DFT results

AuCu3-type ThIn3
functional: DFT (r2SCAN)
ρ(300 K) for 8 nm × 8 nm wire from r2SCAN: 22.9 micro-ohm cm

TiV4B4P3 (P-6m2)
functional: DFT (r2SCAN)
ρ(300 K) for 8 nm × 8 nm wire from r2SCAN: 33.5 micro-ohm cm

ZrTaTcOs (F-43m, No. 216)
functional: DFT (r2SCAN)
ρ(300 K) for 8 nm × 8 nm wire from r2SCAN: 32.4 micro-ohm cm

Ti3B4 (Immm, No. 71)
functional: DFT (r2SCAN)
ρ(300 K) for 8 nm × 8 nm wire from r2SCAN: 15.8 micro-ohm cm

Zr3Re3Si2P (P-62m, No. 189)
functional: DFT (r2SCAN)
ρ(300 K) for 8 nm × 8 nm wire from r2SCAN: 71.7 micro-ohm cm

Li2PdAu (P4/mmm, No. 123)
functional: DFT (r2SCAN)
ρ(300 K) for 8 nm × 8 nm wire from r2SCAN: 15.7 micro-ohm cm

KPdH2 (P4/mmm)
functional: DFT (r2SCAN)
ρ(300 K) for 8 nm × 8 nm wire from r2SCAN: 5.8 micro-ohm cm

LuPd2Au (P4/mmm)
functional: DFT (r2SCAN)
ρ(300 K) for 8 nm × 8 nm wire from r2SCAN: 23.5 micro-ohm cm

NbSiAs (P4/nmm, No. 129)
functional: DFT (r2SCAN)
ρ(300 K) for 8 nm × 8 nm wire from r2SCAN: 82.4 micro-ohm cm

MgPdCuBe (P4/nmm, No. 129)
functional: DFT (r2SCAN)
ρ(300 K) for 8 nm × 8 nm wire from r2SCAN: 16.0 micro-ohm cm

Ac3InN (Pm-3m, No. 221)
functional: DFT (r2SCAN)
ρ(300 K) for 8 nm × 8 nm wire from r2SCAN: 59.5 micro-ohm cm

HfGe2 (Cmcm)
functional: DFT (r2SCAN)
ρ(300 K) for 8 nm × 8 nm wire from r2SCAN: 38.4 micro-ohm cm

AcThP2 (R-3m, No. 166)
functional: DFT (r2SCAN)
ρ(300 K) for 8 nm × 8 nm wire from r2SCAN: 42.0 micro-ohm cm

ZrTa2Tc2Os (Cmmm, No. 65)
functional: DFT (r2SCAN)
ρ(300 K) for 8 nm × 8 nm wire from r2SCAN: 20.0 micro-ohm cm

Ir2NbGa (I4/mmm, No. 139)
functional: DFT (r2SCAN)
ρ(300 K) for 8 nm × 8 nm wire from r2SCAN: 26.0 micro-ohm cm

ScPd3Au (Cmmm, No. 65)
functional: DFT (r2SCAN)
ρ(300 K) for 8 nm × 8 nm wire from r2SCAN: 23.9 micro-ohm cm

LaPtP (P63/mmc)
functional: DFT (r2SCAN)
ρ(300 K) for 8 nm × 8 nm wire from r2SCAN: 56.2 micro-ohm cm

PtTl (P6_3/mmc, No. 194)
functional: DFT (r2SCAN)
ρ(300 K) for 8 nm × 8 nm wire from r2SCAN: 21.4 micro-ohm cm

CaRh2Si2 (I4/mmm, No. 139)
functional: DFT (r2SCAN)
ρ(300 K) for 8 nm × 8 nm wire from r2SCAN: 22.6 micro-ohm cm

ZrIn3 (Pm-3m, No. 221)
functional: DFT (r2SCAN)
ρ(300 K) for 8 nm × 8 nm wire from r2SCAN: 33.0 micro-ohm cm

Sc3TlN (Pm-3m, No. 221)
functional: DFT (r2SCAN)
ρ(300 K) for 8 nm × 8 nm wire from r2SCAN: 44.0 micro-ohm cm